r²SCAN+rVV10 on rev-vdW-DF2 geometries gives an ordered monolayer of the phosphonic acid C10H6F17O3P (R-PO(OH)2 → RPO3H* + ½ H2, R = 1H,1H,2H,2H-perfluorodecyl) on adsorbate-free Ir(111) surface (3.14 × 10¹⁴ molecules/cm², 2 per cell) (remark: not checked against measurements; a thicker slab probably binds a little more strongly) an energy change per molecule on reaction of the gas with the uncoated surface (negative if energy is released) of -2.40 eV.